Calculated properties

* bare Mo(110) versus amorphous Si3N4 with 4.3 NH2 and 4.3 NH per nm², initial uptake of bis(acetylacetonato)dioxomolybdenum after the inhibitor acetylacetone (enol) (100 Pa; a layer with a one-molecule gap in each cell wherever it stays), precursor at 10 Pa: transition-state theory on optB88-vdW//r2SCAN+rVV10 (no better than guessing on published processes) (remark: r2SCAN+rVV10 missed its lab check on sticking probabilities; first steps on ideal surfaces, not a film's selectivity; one patch of a glass that a learned potential made; the slab has a lower form; this approach missed its lab check on selectivity; uptake on Mo(110) may be too high; uptake on Si3N4 may be too low) log10 of the uptake rate on Mo(110) over that on Si3N4 (250 °C) 14.0, log10 of the uptake rate on Mo(110) over that on Si3N4 (350 °C) 12.8